At the DFT-PBEsol level, LaNiO2 (P4/mmm) (-0.8% biaxial strain in the (001) plane) shows a net magnetization of 0.02 μ_B/atom.
According to DFT (LDA), Ba2Sn3PbO6 (P1) (remark: doubtful: it includes the strain energy of another functional's geometry) has a formation energy of -1.99 eV per atom.
At the DFT-r2SCAN level, GaCaSr2N3 (P4/mmm) (shear strain of +5.4% between the [110] and [001] directions) (remark: doubtful) shows a lowest optical-branch frequency at the BZ center (negative for an imaginary mode) of 33.40 1/cm.
At the DFT-HSE06 level, AgScMg2 (F-43m) shows a calculated bandgap of 0.00 eV.
According to PET-OMAD-S (machine-learned potential), Al6AsN5 (P31m) has a cell volume per atom of 12.0 Å³ per atom.
At the rVV10 level, Zr3TiSSe7 (P3m1) (-0.5% (0001) biaxial strain) (remark: without LO-TO splitting) shows a highest-frequency Γ mode without LO–TO splitting of 306 1/cm.
According to BLYP, Ga4PN3 (Cm) (remark: doubtful: it includes the strain energy of another functional's geometry) has an excess enthalpy over a mechanical mixture of P63mc GaN and P63mc GaP of 217.6 meV per atom.
According to DFT-HSE06, B3 beryllium sulfide (+2% (110) biaxial strain) has a cell volume per atom of 14.7 Å³ per atom.